First-principles data

In$_3$Ga$_4$Sb$_6$As (Cm) by PET-OMat-S (machine-learned potential) => lowest optical phonon frequency at Γ (imaginary shown as negative) 33.47 1/cm
La$_4$PdIrSn$_8$ (Cm) by PET-OMat-S (machine-learned potential) => lowest optical phonon frequency at Γ (imaginary shown as negative) 26.35 1/cm
BaLuP$_2$O$_8$ (P$\bar{3}$m1) by MACE-MPA-0 (machine-learned potential) => lowest optical phonon frequency at Γ (imaginary shown as negative) 48.82 1/cm
W$_3$MoMn$_8$ (P3m1) by MACE-MPA-0 (machine-learned potential) => lowest optical phonon frequency at Γ (imaginary shown as negative) 59.98 1/cm
GdCuIn (P$\bar{6}$2m) by SevenNet-l3i5 (machine-learned potential) => lowest optical phonon frequency at Γ (imaginary shown as negative) 67.05 1/cm
CuCo$_2$GaTe$_4$ (I$\bar{4}$2m) by MACE-MPA-0 (machine-learned potential) (remark: not the ground state) => lowest optical phonon frequency at Γ (imaginary shown as negative) 69.26 1/cm
BiGaSeO$_6$ (P312) by PET-OMAD-S+D3(BJ) (machine-learned potential) => lowest optical phonon frequency at Γ (imaginary shown as negative) 104.9 1/cm
CuPtNiGa (P4/nmm) by GGA-PBEsol => lowest optical phonon frequency at Γ (imaginary shown as negative) 85.19 1/cm
PuCoC$_2$ (Amm2), +0.75% biaxial strain parallel to (001) by CHGNet 0.3.0 (machine-learned potential) => lowest optical phonon frequency at Γ (imaginary shown as negative) 119.4 1/cm
HgSnBi2 (Fm-3m) by PET-OMAD-S (machine-learned potential) => lowest optical phonon frequency at Γ (imaginary shown as negative) 52.82 1/cm
Al$_4$NPAs$_2$ (P$\bar{4}$m2) by GFN1-xTB (tight binding) => lowest optical phonon frequency at Γ (imaginary shown as negative) 56.08 1/cm
UHg$_2$ (P6/mmm), (0001) biaxial strain, ε$_∥$ = +3.6%, ε$_⊥$ = 0 by MACE-MPA-0 (machine-learned potential) => lowest optical phonon frequency at Γ (imaginary shown as negative) 42.09 1/cm
C$_{46}$H$_{54}$Si$_2$ (P$\bar{1}$), external pressure of 2 GPa by rVV10 => lowest optical phonon frequency at Γ (imaginary shown as negative) 27.13 1/cm
CsRbCd$_2$SbP (P$\bar{3}$m1) by PET-OMat-S (machine-learned potential) => lowest optical phonon frequency at Γ (imaginary shown as negative) 19.93 1/cm
V$_6$RuCo (Pm$\bar{3}$) by PET-OMat-S (machine-learned potential) => lowest optical phonon frequency at Γ (imaginary shown as negative) 164.7 1/cm
Fe$_2$Pt$_5$Ni$_3$ (C2/m) by EAM (force field) => lowest optical phonon frequency at Γ (imaginary shown as negative) 57.24 1/cm
MoSiC2 (P-4m2) by GGA-PBEsol => lowest optical phonon frequency at Γ (imaginary shown as negative) 195.3 1/cm
Ga$_6$NP$_4$As (P3m1) by GFN1-xTB (tight binding) => lowest optical phonon frequency at Γ (imaginary shown as negative) 37.67 1/cm
PtNiCu3Al5 (P4mm) by r²SCAN => lowest optical phonon frequency at Γ (imaginary shown as negative) 64.12 1/cm
NiPt$_2$PdSi$_4$ (Pm) by SevenNet-l3i5 (machine-learned potential) => lowest optical phonon frequency at Γ (imaginary shown as negative) 37.60 1/cm
In$_5$Ga$_2$P$_5$As$_2$ (Imm2) by SevenNet-0+D3(BJ) (machine-learned potential) => lowest optical phonon frequency at Γ (imaginary shown as negative) 33.34 1/cm
Au$_5$Si (C2/m) by SevenNet-l3i5 (machine-learned potential) => lowest optical phonon frequency at Γ (imaginary shown as negative) 41.31 1/cm
C40 CrSi$_2$ (P6$_2$22), +0.5% axial strain in the [0001] direction by r²SCAN => lowest optical phonon frequency at Γ (imaginary shown as negative) 210.4 1/cm
MnFe$_3$PtPd (Pmm2) by PET-OMat-S (machine-learned potential) => lowest optical phonon frequency at Γ (imaginary shown as negative) 78.00 1/cm
C$_5$H$_5$N$_3$O (P$\bar{1}$) by HSE06+D3(BJ) => lowest optical phonon frequency at Γ (imaginary shown as negative) 55.88 1/cm
SrNiAl$_2$ (Cmcm) by MACE-MPA-0 (machine-learned potential) => lowest optical phonon frequency at Γ (imaginary shown as negative) 79.47 1/cm
V4AuAlB2 (P-6m2) by MACE-MPA-0 (machine-learned potential) => lowest optical phonon frequency at Γ (imaginary shown as negative) 53.57 1/cm
Ba2ZnB2O6 (R-3m, #166) by WC => lowest optical phonon frequency at Γ (imaginary shown as negative) 62.56 1/cm
HfZrTi2Cr2Ru2 (P-4m2) by SevenNet-l3i5 (machine-learned potential) => lowest optical phonon frequency at Γ (imaginary shown as negative) 72.74 1/cm
CsGeBiCl$_6$ (P312) by HSE => lowest optical phonon frequency at Γ (imaginary shown as negative) -83.94 1/cm
W$_2$Mo$_5$ (I4/mmm) by SevenNet-l3i5 (machine-learned potential) => lowest optical phonon frequency at Γ (imaginary shown as negative) 58.34 1/cm
KInCl$_3$ (R$\bar{3}$) by SevenNet-l3i5 (machine-learned potential) => lowest optical phonon frequency at Γ (imaginary shown as negative) 45.21 1/cm